First-principles data

Crystal & Symmetry & Case & Theory & Result & expt. \\
\hline
Ba$_{2}$Pd$_{3}$ & Cmce & - & r2SCAN & total magnetic moment per atom 0.00 μB/atom & - \\
Co$_{6}$Ge$_{2}$Si & Amm2 & - & r2SCAN & average volume per atom 11.4 Å^3/atom & - \\
Hf$_{4}$C$_{3}$ & C2/m & (31$\bar{1}$) surface & r2SCAN & adsorption energy of the undissociated H$_{2}$O molecule with the r²SCAN meta-GGA -0.93 eV & - \\
HfPd & Pm-3m & - & r2SCAN & total magnetic moment per atom 0.00 μB/atom & - \\
Zr$_{3}$TaN$_{4}$ & R$\bar{3}$m & - & r2SCAN & E$_{f}$ -1.71 eV/atom & - \\
moganite (SiO$_{2}$) & - & - & G₀W₀@r2SCAN & one-shot GW band gap 9.75 eV & SiO2 (phase not stated): band gap = 9.2 eV \\
PbCuO2 & Imma & - & r2SCAN & D$_{calc}$ 8.87 g/cc; energy relative to the most stable decomposition products 37 meV/atom; E$_{coh}$ 4.07 eV/atom & - \\
Sr$_{2}$BeN$_{2}$ & C2/m & - & HSE06 & calculated band gap 1.44 eV & - \\